Computed values

monoclinic HfO2(-111) hydroxylated to 2.3 bridged and 2.3 terminal OH groups/nm², C atom (in C7H9Ru; bonded to 3 C and Ru) of the adsorbed product of the step O-H* + Ru(EtCp)(dmpd) → O-Ru(EtCp)* + Hdmpd (dmpd = 2,4-dimethylpentadienyl), coverage 0.76 per nm² by r²SCAN+rVV10 (remark: the product may have lower forms) → C-C bond length (min) 1.43 Å, largest bonded C–C distance 1.50 Å, internuclear distance of the carbon-ruthenium bond 2.14 Å, vertical position with respect to the top non-H surface atom prior to adsorption 2.3 Å
amorphous phase of In-Ga-Zn-O with 1:1:2 cation stoichiometry, Ga atom (bonded to 5 O; 2.49 Å from the defect) at an O vacancy holding one H (charge +1; as H on metal; the missing O was bonded to 1 In, 1 Ga and 2 Zn; nearest metals Zn at 1.6 Å, In at 2.0 Å, Ga at 2.5 Å, Zn at 3.1 Å and Zn at 3.3 Å) by HSE06 on r²SCAN geometries (remark: such values missed their lab check; a learned potential made the glass; includes a lasting rearrangement of the glass) → ⁷¹Ga quadrupolar coupling constant C_Q -28.2 MHz
Li2IrIn (F-43m, cubic) by RPBE (remark: not checked against measurements) → e-ph coupling constant 0.265, λtr 0.257, ω_log 10.8 meV
InGaZnO4 in the amorphous phase, Ga atom (neighbours O at 1.82, 1.83 and 1.85 Å; H at 1.63 Å; nearest metal Zn at 2.70 Å; 1.63 Å from the defect) at an O vacancy holding two H (charge +2; as one H on metal and a hydroxyl; the missing O was bonded to 1 In, 1 Ga and 1 Zn; nearest metals Zn at 1.9 Å, Ga at 2.0 Å, In at 2.5 Å, Ga at 2.7 Å and Ga at 3.1 Å) by r2SCAN meta-GGA (remark: not checked against measurements; a learned potential made the glass; without the cell's charged background, about 0.2 eV higher per unit of positive charge; with the core hole its sign may differ) → initial-state chemical shift of the Ga 1s binding energy from its mean in the defect-free film 0.32 eV, initial-state ΔBE(Ga 1s) vs. the same atom without the defect 0.50 eV
SiH3 adsorbed on Mo(110), 1.12 nm² cell by r²SCAN+rVV10//rev-vdW-DF2 (remark: at best metastable in rev-vdW-DF2) → mean energy of formation per adsorbate from SiH4(g) and H2(g) at 3.6 per nm² -2.46 eV, mean energy of formation per adsorbate from SiH4(g) and H2(g) at 4.5 per nm² -2.41 eV, mean energy of formation per adsorbate from SiH4(g) and H2(g) at 5.3 per nm² -2.37 eV, mean energy of formation per adsorbate from SiH4(g) and H2(g) at 6.2 per nm² -2.21 eV, mean energy of formation per adsorbate from SiH4(g) and H2(g) at 7.1 per nm² -1.93 eV
OH-terminated α-cristobalite SiO2(101) bearing 4.9 single Si–OH groups per square nanometer, C atom (in a molecule with no bond to the surface; bonded to 3 F and C; one of 2 alike) of intact adsorbed hexafluoroacetylacetone (enol), coverage 0.61 per nm² by r²SCAN on r²SCAN+rVV10 geometries → ground-state QTAIM charge of C 1.88 e, final-state Bader charge of C, including the core-hole charge 0.92 e, Bader electrons gained by the adsorbate upon core-hole creation (overestimates the charge transfer) 0.05, spread of initial-state C 1s binding-energy shifts over like sites (maximum minus minimum) 0.23 eV
Al(N(CH3)2)2* + TaI5* → Al(N(CH3)2)2I* + TaI4* on the Al-terminated Al3Ta(110) surface by r²SCAN+rVV10//rev-vdW-DF2 (remark: this method puts whole depositions too far uphill) → reaction energy with each species adsorbed separately -1.79 eV
surface step C2H5* + O* → C2H4* + OH* on the (0001) face of ruthenium by RPBE//rev-vdW-DF2 (remark: not checked against measurements) → reaction energy with each species adsorbed separately 0.45 eV
Hf2Si2O5N2 glass, reaction Hf-N + H2O → Hf-OH + H-N of one molecule with one Hf-N bond, at one 2.08 Å bond picked for a low transition state and for a low product, with the attacked Hf bonded to 3 N and 2 O, and the leaving N to 1 Si and 2 Hf at angles of 97° and 117° to the bond, with the molecule beside it, before it reacts by r²SCAN+rVV10 (remark: a learned potential made the glass; other bonds change too) → interatomic distance from the attacked Hf center to the leaving-group N 2.10 Å, distance of the molecule's oxygen atom from the attacked hafnium atom 3.08 Å, O–H distance (O from the molecule, H the transferred atom) 1.01 Å, leaving N–transferred H separation 1.89 Å
bare α-Al2O3(0001), C atom (in CH3; bonded to 3 H, and to Al of the surface; one of 2 alike) of reacted AlMe3 (split into CH3Al (on O) and 2 × CH3 (on Al)), coverage 0.73 per nm² by HSE06 ΔSCF on r²SCAN+rVV10 geometries (remark: not checked against measurements; other products may be lower) → C 1s XPS chemical shift vs. gas-phase Al(CH3)3 (its C bonded to 3 H and Al) -1.83 eV
an O vacancy near the interface of amorphous SiO2 on amorphous InGaZnO4, 5.9 Å into the amorphous SiO2 from interface 2, total charge 0, reaction: Si-Si + HF → Si-F + H-Si by r²SCAN + harmonic transition-state theory (remark: one path at one site in one model; may include a change elsewhere in the stack; the reactants have a lower arrangement; only H's modes are counted; no tunnelling; not checked against measurements) → kf,H/kf,D at 125 °C 3.7, kf,H/kf,D at 400 °C 2.4
the reaction MoO2(NH2)Cl* → MoO2(HCl)(NH)* on Mo/N-terminated β-Mo2N(001) by harmonic transition-state theory on RPBE//rev-vdW-DF2 (remark: the program warned about an electronic state; probably too high; no saddle, and the path may rise further) → log10 k_fwd (s⁻¹) at 200 °C -12.5, log10 k_fwd (s⁻¹) at 300 °C -7.7, log10 k_fwd (s⁻¹) at 400 °C -4.3, 300 °C reverse rate constant, log10(k/s⁻¹) 10.0
RhSi (Pnma, orthorhombic), (101) surface plane, outer planes as cut: Rh2/Si/Si/Si at depths of 0.0/0.2/0.7/1.8 Å, axes: 5.6 × 3.1 × 6.4 Å by rev-vdW-DF2 (remark: not checked against measurements) → E_vac − EF 4.78 eV
tetragonal (P42/nmc) Hf0.5Zr0.5O2 with Yb on 18.8% of the cation sites and compensating vacancies on 4.69% of the O sites, stress-free, one quasi-random Hf13Zr13Yb6O61 cell by r2SCAN meta-GGA (remark: the same calculation in r2SCAN+rVV10 missed its lab check; the polar phase is strongly distorted; the tetragonal cell has distorted in this method; nearer to cubic than to tetragonal) → energy difference from the polar Pca2_1 phase, E − E(Pca2_1) -42.1 meV per formula unit
TaOsTe4 (Pmn2_1, orthorhombic), r2SCAN structure, axes a < b < c by HSE06 + Boltzmann transport with a constant mean free path (remark: the same calculation in r2SCAN missed its lab check; without dispersion, so weakly bound layers or chains may lie too far apart; so anisotropic that a polycrystal's value can lie far from the mean) → ordinary RH at 295 K (H ∥ a, low-field limit, negative if electron-like) 108 ×10⁻¹⁰ m³/C, ordinary RH at 295 K (H ∥ b, low-field limit, negative if electron-like) 26.1 ×10⁻¹⁰ m³/C, initial slope dρ_H/dB of the ordinary Hall resistivity at 295 K for B ∥ c (negative if electron-like) 18.2 ×10⁻¹⁰ m³/C, ordinary Hall effect (OHE) coefficient averaged over orientations at 295 K (weak field, negative for electrons) 50.8 ×10⁻¹⁰ m³/C
reaction HCl* + O* → OH* + Cl* on Al-terminated θ-CuAl2(001) by r²SCAN+rVV10//rev-vdW-DF2 (remark: not checked against measurements) → reaction energy with each species adsorbed separately -0.94 eV